[r2SCAN+rVV10] a shorted capacitor of tetragonal (P4mm) KNbO3 (001) between Al(001) electrodes, 16 cation planes thick, ending in NbO2 below and KO above, fcc Al strained to fit the film, abrupt single-domain model, polarized away from the top interface (remark: not checked against measurements; an electrode reconstructed; carriers spilled into the film in r2SCAN+rVV10, so barriers and fields reflect a pinned band edge, not the interface): out-of-plane polarization at the film center normalized to the bulk value = 75 %
[HSE06] a-InGaZnO (In:Ga:Zn = 3:2:1) with one O atom replaced by N, site: O, original bond lengths: O–Ga 1.85 and 1.97 Å, O–In 2.25 and 2.63 Å (remark: a learned potential made the glass; not checked against measurements, and a related check on crystals missed; the RPA puts such levels lower in energy; one site in one model; includes a lasting rearrangement of the glass): Ec − ε(-1/+1) = 1.28 eV
[r2SCAN+rVV10] CH2F2 adsorbed on Ru(0001), with a full layer of H in fcc hollows, coverage 0.99 per nm², intact (remark: not checked against measurements): adsorbate binding energy Eb (more negative = stronger binding) = -0.24 eV
[rev-vdW-DF2] a bilayer of α-In2Se3 (fourfold side down) on α-In2Se3 (fourfold side up) in AcBbA BcCaB stacking, under a vertical pressure of 0.5 GPa, sites lettered from the bottom, anions in capitals (remark: not checked against measurements; a layer's own planes slip at some shifts, so it may keep its form only by symmetry; sensitive to the choice of valence shells): spacing of the atomic planes bounding the van der Waals gap = 2.932 Å
[TASK] near-interfacial V_O in an amorphous HfO2/In2O3 bilayer, both layers amorphous, a-In2O3 side, 1.6 Å from interface 2, site with 4 In nearest neighbors (remark: one site in one model; shallow levels aren't counted; a nearby site is lower; a lower state of another sort isn't counted; a lower structure may be missing): lowest-formation-energy charge state across the whole amorphous In2O3 band gap = 2 e
[HSE06] 3C-SiC (F-43m), Ca on Si's site, charge +1, 3 unpaired electrons (remark: from a small supercell, whose images affect the defect strongly): distance between Ca and its 4 nearest C neighbours = 2.24 Å, force constant k of the Ca–C stretch (4 nearest C atoms) = 7.5 eV/Å²
[ωB97M-V//ωB97X-D3(BJ)] gas-phase dissociation MoF5(SMe)⁻ → MoF5 + SMe⁻ (remark: not checked against measurements; far from the other functionals): dissociation energy D_0 = 3.37 eV
[LDA on r2SCAN+rVV10 geometries] a shorted capacitor of polar (Pca21) Hf0.5Zr0.5O2 (001) between W(110) electrodes, 8 cation planes thick, ordered alloy, bcc W strained to fit the film, abrupt single-domain model, polarization counted from cubic fluorite, with Nb in place of all the outermost cations and 1/2 O added for each outermost cation at its top interface, polarized toward the top interface (remark: not checked against measurements): out-of-plane electric field in the film (negative when opposite to the polarization) = -0.1 MV/cm
[r2SCAN+rVV10 on r2SCAN geometries] copper interstitial in amorphous Zr2Al2O7, charge state -1, EF at midgap, averaged over the lowest-energy site of each cell (remark: not checked against measurements; a learned potential made the glass; charge or spin leaves the guest in some cells; the glass settled further in some cells): dissolution energy relative to bulk Cu = 3.43 eV, solution energy relative to an isolated Cu atom = -0.70 eV
[PBEsol + spin-orbit coupling + Landauer transport] (213) twin boundary in WSi2 with the C11b structure (remark: the same calculation in r2SCAN missed its lab check on pure metals' clean boundaries; sensitive to the cell, as the crystal has few channels): areal resistance = 16.6 fΩ m², mean probability of electron backscattering at the interface = 71.9 %, Landauer–Büttiker conductance per unit area = 0.04339 ×10¹⁵ S/m²
[r2SCAN] Ir (Fm-3m), Ti-O pair (Ti on Ir's site and O off-centre on a vacant Ir site), 108-site supercell, 1.87 Å apart, on lattice sites 2.72 Å apart, sharing 2 host neighbours, O beside 2 Ir (remark: this method missed its lab check on indium's pairs in Cu and Ag; may include binding to the vacancy beside O; the interaction reaches far, so further shells and periodic images may matter): binding energy of the complex (positive if association is favoured) = 0.824 eV
[transition-state theory on optB88-vdW//r2SCAN+rVV10] a-Si3N4 with an areal density of 4.3 per nm² for NH2 and 4.3 per nm² for NH, Si2Cl6 adsorbed, 1.16 nm² surface unit cell (remark: not checked against measurements; includes a surface proton's move; one patch of a glass that a learned potential made; the slab has a lower form): Arrhenius desorption activation energy of the intact molecule at 250 °C = 1.24 eV, log10 of the molecular desorption rate constant in s⁻¹ at 150 °C = 4.4, log10 of the molecular desorption rate constant in s⁻¹ at 250 °C = 7.2, log10 of the molecular desorption rate constant in s⁻¹ at 350 °C = 9.1, log10 of the molecular desorption rate constant in s⁻¹ at 450 °C = 10.5
[RPA+rSE@PBEsol//r2SCAN+rVV10] SiMe3Cl adsorbed on α-cristobalite SiO2(101) with 4.9 single silanols per nm², adsorbed without dissociation, 0.61/nm² (remark: not checked against measurements): adsorbate binding energy Eb (more negative = stronger binding) = -0.51 eV
[PBEsol on rescaled r2SCAN geometries] hexagonal tantalum nitride (TaN) (P-6m2), unsupported 0.72-nm-thick nanosheet with (0001) faces, made, 5 atomic layers thick, Ta-terminated top and bottom, top side covered with 6.7 ordered N adatoms per nm², current in the [1-100] direction at 300 K (remark: not checked against measurements; for the clean film: functionals differ widely on its moments): ballistic conductance normalised by that of the bare film for the same transport direction = 0.823
[PBEsol] cubic ruthenium silicide (RuSi) (Pm-3m), under uniaxial tension along [110], all other stress components relaxed (remark: not checked against measurements; in r2SCAN an instability sets in before the peak): nominal tensile strain at the stress maximum = 25 %
[HSE06 + Boltzmann transport with a constant mean free path] delafossite CoPdO2 (R-3m), r2SCAN structure (remark: the same calculation in r2SCAN missed its lab check; the mean Hall coefficient's sign depends on the scattering that is assumed; so anisotropic that a polycrystal's value can lie far from the mean; numerically unsure, as it hardly conducts in one direction): ordinary Hall effect (OHE) coefficient in a weak a-axis magnetic field at 295 K (negative for electrons) = -1.39 ×10⁻¹⁰ m³/C, low-field ordinary Hall coefficient RH at 295 K for B ∥ c = -2.49 ×10⁻¹⁰ m³/C, ordinary Hall coefficient R0 in the weak-field limit at 295 K, averaged over directions (negative for electron-like carriers) = -1.75 ×10⁻¹⁰ m³/C
[r2SCAN-D4//ωB97X-D3(BJ)] gas-phase negative ion formation via e⁻ + CrI3 → CrI2 + I⁻ (remark: not checked against measurements): 0 K thermochemical limit for the reaction = -1.10 eV
[r2SCAN ΔSCF on r2SCAN+rVV10 geometries] bare a-InGaZnO4, O atom (bonded to Ru, and to In of the surface) of intact adsorbed RuO4, coverage 0.86 × 10¹⁴ cm⁻² (remark: not checked against measurements; one small patch, and a learned potential made the glass; less sure, as electrons probably drifted into a level that the hole pulls down): O 1s binding energy shift relative to O bonded to Ru in gas-phase RuO4 = -2.95 eV, final-state term of ΔBE(O 1s) vs. gas-phase RuO4 (reference O bonded to Ru) = -2.37 eV
[r2SCAN+rVV10] a-TiO2 with an OH site density of 4.1 sites/nm², reaction O-[C5H13O2Si]* + HfCl4 → O-HfCl3* + [C5H13O2Si]Cl* at a full inhibitor layer of trimethoxy(propyl)silane (bound by Si(nPr)(OMe)3 + H* → SiC5H13O2* + CH4O; 2.0 per nm²), less one molecule per cell,, 1.46 nm² surface unit cell (remark: one patch of a glass that a learned potential made): interatomic distance between the reacting silicon and chlorine atoms at the transition state = 2.26 Å, interatomic distance between the reacting hafnium and oxygen atoms at the transition state = 2.07 Å, interatomic distance between the reacting silicon and oxygen atoms at the transition state = 2.21 Å, interatomic distance between the reacting hafnium and chlorine atoms at the transition state = 2.57 Å
[scalar-relativistic r2SCAN] isolated neutral Li–Cl diatomic system, lowest state found, E_int/Vnn, with Vnn the nuclear repulsion energy (remark: not checked against measurements): screening function φ(0.25 Å) = 0.292, screening function φ(0.3 Å) = 0.244, screening function φ(0.35 Å) = 0.203, screening function φ(0.4 Å) = 0.167, screening function φ(0.45 Å) = 0.137, screening function φ(0.5 Å) = 0.114
[B2GP-PLYP-D3(BJ)//ωB97X-D3(BJ)] gaseous Mn(allyl)⁺, sextet, cation of: (allyl)manganese (remark: the quartet is spin-contaminated, so the true gap may differ much): E_elec(S = 3/2) − E_elec(S = 5/2) = 0.69 eV
[rev-vdW-DF2] C2H4(a) → CH2CH(a) + H(a) on the Si-terminated (111) face of TiSi2, Strukturbericht C54 (remark: this method missed its lab check): ETS − EIS, with the adsorbed reactant as initial state = 0.69 eV, apparent activation energy relative to the gas-phase reactant = -0.16 eV
[HSE06] gallium zinc oxide (amorphous, 5 Ga per 1 Zn), O vacancy holding two H (charge +1; as unbonded H and H on metal; the missing O was bonded to 3 Ga; nearest metals Ga at 1.7 Å, Ga at 2.1 Å, Ga at 2.5 Å, Ga at 3.0 Å and Ga at 3.4 Å) (remark: not checked against measurements; a learned potential made the glass): E(q) − [E(q+1) + E(q−1)]/2 (positive means charge state q is never stable) = 2.26 eV
[HSE06 on r2SCAN geometries] amorphous multicomponent oxide with In, Ga and Zn cations in a mole ratio of 1:3:6, O atom (bonded to 2 Ga and 1 Zn; 3.07 Å from the defect) at interstitial H (charge -1; as H on metal; nearest metals Zn at 1.7 Å, In at 1.9 Å, Zn at 2.8 Å, Zn at 2.9 Å and Zn at 3.2 Å) (remark: such values missed their lab check; a learned potential made the glass; usually not the lowest form at this charge): C_Q(¹⁷O) = 6.05 MHz